First-principles data

MnTi2Zr [Immm] | r2SCAN meta-GGA | Ti–Mn nearest-neighbor distance 2.50 Å | Zr–Mn nearest-neighbor distance 2.79 Å
ThPbCl6 [R-3] | HSE06 hybrid DFT | computed bandgap energy 5.1 eV
KCaI2Br [P21/m] | r2SCAN+rVV10 | convex hull distance ΔE_hull 43 meV per atom | E_coh per atom 3.40 eV per atom | density ρ 3.51 g/cc | ΔEf with SOC -1.878 eV per atom
VKSe2 [R-3m] | r2SCAN meta-GGA | magnetic moment 0.5 Bohr magnetons per atom
In4Mg6Ba [P-6m2] | r2SCAN meta-GGA | Ba-site Vzz -2.22 ×10²¹ V/m² | quadrupole asymmetry parameter for barium 0.00 | size of the Ba NMR quadrupolar coupling CQ 12.6 MHz | position of the highest-frequency peak in the barium NQR spectrum 6.32 MHz
MoYN2 [Pnma] | r2SCAN meta-GGA | Mo–N nearest-neighbor distance 2.11 Å | Y–N nearest-neighbor distance 2.34 Å
Sn4Ni2La3 [C2/m], Mössbauer signal from 119Sn nuclei | r2SCAN meta-GGA | average Mössbauer isomer shift (IS) referenced to CaSnO3 or SnO2 1.94 mm/s
GaYNa2Cl6 [R3] | r2SCAN+rVV10 shifted to the HSE06 gap | refractive index perpendicular to the c axis at 589 nm 1.81 | real part of the refractive index for E ∥ c at 589 nm 1.80
ZnCu4Y2Si3 [P-4m2] | r2SCAN meta-GGA | bulk modulus B0 120 GPa
Nb3HfB4 [Pmm2] | r2SCAN meta-GGA | formation energy -0.8 eV per atom
PdRhSrGe2 [P4/nmm] | r2SCAN meta-GGA | real permittivity ε′ at 633 nm -6.7 | imaginary part of the dielectric function at 633 nm 16
CdRbBrCl2 [P4/mmm] | r2SCAN+rVV10 | Br-site Vzz 23.9 ×10²¹ V/m² | quadrupole asymmetry parameter for bromine 0.00 | size of the Br NMR quadrupolar coupling CQ 179 MHz | position of the highest-frequency peak in the bromine NQR spectrum 89.3 MHz | Cl-site Vzz 12.5 ×10²¹ V/m² | quadrupole asymmetry parameter for chlorine 0.04
Cu4BaS4 [I4/m] | r2SCAN meta-GGA (remark: metallic, and in good metals electrons carry most of the heat) | Pugh's ratio B/G 2.88 | P-wave velocity VP 4.72 km/s | sound velocity vT (shear mode) 2.30 km/s | Debye-averaged speed of sound 2.58 km/s | TD 289 K | minimum lattice thermal conductivity 0.73 W/m-K
Cu2Ni2Ti [Immm] | r2SCAN meta-GGA | elastic modulus c44 90.5 GPa | elastic modulus c55 81.2 GPa | elastic modulus c66 121 GPa
In2Ag5Cl12 [C2/m] | r2SCAN+rVV10 | unscreened plasma frequency 1.34 eV | rms electron group velocity at EF 4.32 ×10⁵ m/s | ρ0λ product 118 ×10⁻¹⁶ Ω m² | min. plasma freq. 0.03 eV | maximum plasma energy ħω_p 2.32 eV | ρλ product along the best axis 39.5 ×10⁻¹⁶ Ω m²
ZnCa2BaO4 [Cmcm] | HSE06 hybrid DFT | computed smallest direct gap 4.82 eV | bandgap calculated with spin–orbit coupling (SOC) 4.71 eV
InTlBrCl [R3m] | r2SCAN+rVV10 | electron DOS effective mass 1.2 m_0 | CB effective density of states at 300 K 3.3e+19 cm^-3 | energy difference between the first and second conduction bands 1.71 eV | effective mass of holes 0.40 m_0 | DOS effective mass m*_DOS (holes) 0.42 m_0 | effective density of states at the valence band edge at 300 K 6.9e+18 cm^-3
AgSnSbSe3 [P21/m] | r2SCAN+rVV10 | elastic modulus c44 14.6 GPa | elastic modulus c55 11.8 GPa | elastic modulus c66 31.5 GPa | elastic modulus c15 -10.2 GPa | elastic modulus c25 -3.7 GPa | elastic modulus c35 -7.2 GPa
GaY3N2 [P6_3/mmc] | r2SCAN meta-GGA | bulk modulus B0 113 GPa
MnGdKTe3 [Cmcm] | r2SCAN+rVV10 | separation of the two highest valence bands in the VBM spin channel 0.00 eV
FeCaOSe [Pnma] | r2SCAN meta-GGA | average Ca Bader charge 1.54 e | average Fe Bader charge 1.14 e | average O Bader charge -1.36 e | average Se Bader charge -1.31 e
HfY2N3 [I4/mmm] | r2SCAN meta-GGA | maximum ρλ over the transport axes 17.8 ×10⁻¹⁶ Ω m²
InZn5Sr6 [Cmmm] | r2SCAN meta-GGA | CIE L* 83 | CIELAB red-green coordinate a* 0.00 | b* value -1 | chroma (C*ab) 1
V3Co5 [Cmmm] | r2SCAN meta-GGA | DOS at EF 0.86 per eV per atom
Nb2Fe3Rh [P63/mmc] | r2SCAN meta-GGA | absorptive part of the interband relative permittivity at 0.5 eV 133 | absorptive part of the interband relative permittivity at 0.75 eV 92 | absorptive part of the interband relative permittivity at 1 eV 56 | absorptive part of the interband relative permittivity at 1.25 eV 45 | absorptive part of the interband relative permittivity at 1.5 eV 39 | absorptive part of the interband relative permittivity at 2 eV 28
CdTe [Pmmn] | r2SCAN+rVV10 | effective mass of electrons 0.14 m_0; vs experimental value: CdTe (F-43m): electron mass = 0.096 m_e (298 K, density-of-states)
CaMgZnAl [F-43m] | r2SCAN meta-GGA | volume per atom 21 A^3/atom
Pa2O2SeS2 [R-3m] | r2SCAN+rVV10 shifted to the HSE06 gap | refractive index perpendicular to the c axis at 589 nm 3.81 | real part of the refractive index for E ∥ c at 589 nm 3.53
TiPt3Al2 [Pmmm] | r2SCAN meta-GGA | elastic modulus c11 256 GPa | elastic modulus c12 143 GPa | elastic modulus c13 187 GPa | elastic modulus c22 375 GPa | elastic modulus c23 124 GPa | elastic modulus c33 301 GPa
LaBaAs2S6 [P2_1/c] | r2SCAN+rVV10 | effective mass of electrons 1.00 m_0
InZr4Ge [P4/mcc] | r2SCAN meta-GGA | minimum Ge–Ge interatomic distance 2.78 Å | minimum In–In interatomic distance 2.78 Å | Zr–Ge nearest-neighbor distance 2.86 Å
Pd4AgZn5 [P4/mmm] | r2SCAN meta-GGA | shear modulus G 45.9 GPa | Young's modulus E 124 GPa | Poisson's ratio 0.36 | density ρ 10 g/cc | bulk modulus B 143 GPa | universal elastic anisotropy index 2.4